{"formula": "LaY2ScP4", "sg": "P2/m", "xc": "AM05", "density of states N(E) averaged over approximately E_F ± 0.4 eV [states/eV per atom]": 0.139}
{"formula": "monoclinic Ta5W2VC8", "sg": "Cm, #8", "case": "neutral C-site vacancy (next to 6 Ta), 48-atom supercell", "xc": "mBEEF", "density of states N(E) averaged over approximately E_F ± 0.4 eV [states/eV per atom]": 0.361}
{"formula": "BaSr2CaSb2O", "sg": "I4mm", "case": "(100) surface, 7.4 Å film", "xc": "DFT (LDA)", "remark": "doubtful: it includes the strain energy of another functional's geometry", "E_surf [J m-2]": 0.90}
{"formula": "hexagonal CoNi3(11-20) surface", "sg": "P-6m2, #187", "case": "6.1 Å slab", "xc": "DFT-HSE06", "remark": "doubtful: the cells may be in different spin or electronic states, so their differences needn't come from the stated change", "density of states N(E) averaged over approximately E_F ± 0.2 eV [states/eV per atom]": 0.146, "electron spin polarization in an energy window around E_F [%]": 19.35, "maximum atom-resolved spin moment [Bohr magnetons]": 2.102}
{"formula": "tetragonal Cu2Te2O5Cl2", "sg": "P-4, #81", "case": "F on the Cl site, sublattice concentration 1/8", "xc": "r2SCAN+D4", "remark": "not the ground state; doubtful: it includes the strain energy of another functional's geometry", "ΔE_sub [eV]": -1.28}
{"formula": "Y6C2NTe3", "case": "(010) slab, ~11 Å slab cut parallel to {11-20} of the hexagonal parent structure, with Se occupying the outermost Te sites", "xc": "DFT-PBEsol", "electron work function [eV]": 3.07}
{"formula": "Ca2AgZn3Sn4", "sg": "P-4m2", "case": "neutral Sn vacancy (site 1 of 3), 30-atom cell", "xc": "DFT-HSE06", "remark": "doubtful: a label or description may not fit the structure that was computed", "density of states N(E) averaged over approximately E_F ± 0.4 eV [states/eV per atom]": 0.294}
{"formula": "tetragonal ZrWO4", "sg": "I4_1/amd, #141", "case": "neutral Zr-on-W antisite, supercell size: 24 atoms, reference: pure elements", "xc": "r2SCAN+SOC", "remark": "doubtful: it includes the strain energy of another functional's geometry", "defect formation enthalpy ΔH_f [eV]": -6.38}
{"formula": "orthorhombic Ni3Cu5", "sg": "Cmmm, #65", "xc": "DFT-HSE06", "Debye temperature derived from elastic moduli [K]": 323.1}
{"formula": "hexagonal ScHfPd4Ga2", "sg": "P-6m2, #187", "case": "neutral interstitial O, 32-atom supercell", "xc": "DFT-PBEsol", "density of states N(E) averaged over approximately E_F ± 0.4 eV [states/eV per atom]": 0.509}
{"formula": "orthorhombic Pd5In2Ge(1 0 0) surface", "sg": "Pbam, #55", "case": "14.0 Å slab", "xc": "DFT-r2SCAN", "density of states N(E) averaged over approximately E_F ± 0.2 eV [states/eV per atom]": 0.361}
{"formula": "tetragonal CaZn2Sn2", "sg": "P4/nmm, #129", "case": "neutral Sn-on-Ca antisite, supercell size: 30 atoms, reference: pure elements", "xc": "DFT-HSE06", "remark": "doubtful: it includes the strain energy of another functional's geometry", "defect formation enthalpy ΔH_f [eV]": 2.62}
{"formula": "WCo2Ni", "case": "(100) slab, t_film ≈ 9 Å, surface ∥ parent {110}_tet, Pt replacing the outermost Co", "xc": "DFT-r2SCAN", "density of states N(E) averaged over approximately E_F ± 0.2 eV [states/eV per atom]": 1.050}
{"formula": "cubic ScHfIrRh", "sg": "F-43m, #216", "xc": "HSEsol", "density of states N(E) averaged over approximately E_F ± 0.4 eV [states/eV per atom]": 0.508}
{"formula": "monoclinic Cu2Ti3O8", "sg": "C2/m, #12", "case": "Nb on the Ti site (site 1 of 2), sublattice concentration 1/6", "xc": "DFT-PBEsol", "remark": "not the ground state", "ΔE_sub [eV]": 0.46}
{"formula": "trigonal Y3ZnAg2", "sg": "P-3m1, #164", "xc": "PET-OMAD-S (machine-learned potential)", "B_0 [GPa]": 67}
{"formula": "Ga4PAs2Sb", "sg": "I-4", "xc": "DFT-PBEsol", "atomic volume [Å³ per atom]": 23.3}
{"formula": "Ta4Se3S3", "sg": "Pm", "xc": "PET-OMat-S (machine-learned potential)", "B_0 [GPa]": 83}
{"formula": "trigonal Hf3S3Se2Te", "sg": "P3m1, #156", "case": "Bi on the Te site, sublattice concentration 1/4", "xc": "rVV10", "ΔE_sub [eV]": 1.28}
{"formula": "triclinic PtTeSe4", "sg": "P-1, #2", "case": "ultrathin sheet, 1-layer slab", "xc": "optB88-vdW", "remark": "doubtful: it includes the strain energy of another functional's geometry", "formation energy from the elements [eV/atom]": -0.02}
{"formula": "tetragonal Ir4CuAl5", "sg": "P4/mmm, #123", "xc": "r2SCAN+D3(BJ)", "formation energy from the elements [eV/atom]": -0.90}
{"formula": "orthorhombic ScInS3", "sg": "Cmc2_1, #36", "case": "ultrathin sheet, N = 2 layers", "xc": "rVV10", "electron affinity χ [eV]": 4.77}
{"formula": "Ti3Pd3Ge2Si", "sg": "P-62m", "case": "(10-10) surface, 17.0 Å film", "xc": "DFT-PBEsol", "electron work function [eV]": 3.79}
{"formula": "orthorhombic RhPtPdSn", "sg": "Pmmm, #47", "case": "neutral Rh-on-Sn antisite, 32-atom supercell", "xc": "HSE03", "density of states N(E) averaged over approximately E_F ± 0.4 eV [states/eV per atom]": 0.746}
{"formula": "K2IrO4", "sg": "C2/m", "xc": "DFT-r2SCAN", "atomic volume [Å³ per atom]": 14.7}
{"formula": "rhombohedral LaAuCu2(11-20) surface", "sg": "R3m, #160", "case": "4.3 Å slab", "xc": "r2SCAN+rVV10", "remark": "doubtful: it includes the strain energy of another functional's geometry", "E_surf [J m-2]": 1.34}
{"formula": "Sc2PTe2", "case": "Cl on the Te site in a sheet, 12.5% Cl substitution", "xc": "DFT (LDA)", "electron work function [eV]": 5.70}
{"formula": "hexagonal RhAl3", "sg": "P6_3/mmc, #194", "xc": "PET-MAD-S 1.6 (machine-learned potential)", "minimum optical phonon frequency ω_min at the Γ point (imaginary modes negative) [cm^-1]": 88.98}
{"formula": "orthorhombic CdVO3", "sg": "Pnma, #62", "case": "neutral O-site vacancy (1-fold site), 40-atom supercell", "xc": "DFT-PBEsol", "calculated energy gap between occupied and unoccupied states [eV]": 0.017}
{"formula": "rhombohedral PdNi6", "sg": "R-3m, #166", "case": "Co on the Ni site (site 2 of 3), 16.7% Co substitution", "xc": "vdW-DF2", "density of states N(E) averaged over approximately E_F ± 0.4 eV [states/eV per atom]": 1.405, "electron spin polarization in an energy window around E_F [%]": -57.78, "net μ_spin per cell [Bohr magnetons]": 4.829, "maximum atom-resolved spin moment [Bohr magnetons]": 1.629}
{"formula": "Ba2MgF6", "sg": "P-3m1", "case": "(10-10) surface, 5.0 Å film", "xc": "DFT-HSE06", "electron affinity χ [eV]": 0.58}
{"formula": "LiMgWPd9", "sg": "I4/mmm", "xc": "HISS", "atomic volume [Å³ per atom]": 14.9}